crystal & space group & system & theory & result \\
\hline
cubic In4As3P & P-43m & - & r2SCAN+rVV10 & average linear CTE at 100 K 1.9 10⁻⁶/K; average linear CTE at 200 K 4.2 10⁻⁶/K; average linear CTE at 300 K 4.9 10⁻⁶/K; average linear CTE at 400 K 5.2 10⁻⁶/K; average linear CTE at 500 K 5.3 10⁻⁶/K; average linear CTE at 700 K 5.4 10⁻⁶/K \\
orthorhombic EuH2 (europium dihydride) & Pnma & - & r2SCAN meta-GGA & energy above the convex hull 0.0 meV atom⁻¹; E_coh 2.97 eV/atom; volumetric mass density 6.38 g/cm^3 \\
tetragonal Sn6YSr & P4/mmm & - & PBEsol + spin-orbit coupling & a-axis plasma energy 5.8 eV; c-axis plasma frequency 5.9 eV \\
monoclinic Zn2CdO3 & Cc & - & r2SCAN meta-GGA & single-crystal elastic constant C44 28.3 GPa; single-crystal elastic constant C55 24.8 GPa; single-crystal elastic constant C66 38.1 GPa; single-crystal elastic constant C15 19.8 GPa; single-crystal elastic constant C25 -15.1 GPa; single-crystal elastic constant C35 0.8 GPa \\
monoclinic CdPb2TeO6 & C2/c & evaluated at temperature T = 300 K & r2SCAN meta-GGA & lattice contribution to the thermal conductivity 1.2 W/(m K); lattice thermal conductivity without isotope scattering 1.2 W/(m K); κ_lat (grain size 100 nm) 1.1 W/(m K); thermal diffusivity α (lattice only) 0.51 mm²/s; isochoric heat capacity per unit volume 2.42 MJ/(m³ K); heat-capacity-weighted anharmonic phonon linewidth as a percentage of frequency 5.8 \\
beta-trilithium tantalate & C2/c & n-type conduction & r2SCAN + spin-orbit coupling & Seebeck coefficient (1e+18 cm⁻³ doping, 900 K) -812 μV/K; Seebeck coefficient (1e+19 cm⁻³ doping, 900 K) -614 μV/K; Seebeck coefficient (1e+20 cm⁻³ doping, 900 K) -416 μV/K; Seebeck coefficient (1e+21 cm⁻³ doping, 900 K) -222 μV/K \\
Sr2MgRhO6 & I4/m & - & r2SCAN meta-GGA & energy above the convex hull 0.0 meV atom⁻¹; E_coh 4.98 eV/atom; volumetric mass density 5.45 g/cm^3 \\
hexagonal ZnBaOTe & P6_3mc & - & r2SCAN meta-GGA & refractive index for light polarized perpendicular to the c axis 2.518; n_c 2.118 \\
tetragonal Bi2DyO4Br & P4/mmm & - & r2SCAN meta-GGA & average phonon frequency of the Dy atoms 128 cm-1; average phonon frequency of the Bi atoms 115 cm-1; average phonon frequency of the O atoms 394 cm-1; average phonon frequency of the Br atoms 84 cm-1 \\
rhombohedral DyTlSe2 & R-3m & evaluated at temperature T = 300 K & r2SCAN+rVV10 & κ_lat (a axis) 1.7 W/(m K); κ_L,b 1.7 W/(m K); lattice part of the thermal conductivity along c 1.3 W/(m K) \\
cubic AlZnIrTi & F-43m & - & r2SCAN meta-GGA & optical permittivity ε_opt 24.6; phonon contribution to the static permittivity 27.2; refr. index 4.96; n_max − n_min 0.000; electronic zero-frequency reflectivity R(0) 0.441; optical polarizability 12.1 Å³ per formula unit \\
monoclinic Cu8O7 & Cm & evaluated at temperature T = 600 K & r2SCAN meta-GGA & κ_lat (a axis) 3.6 W/(m K); κ_L,b 5.5 W/(m K); lattice part of the thermal conductivity along c 3.4 W/(m K) \\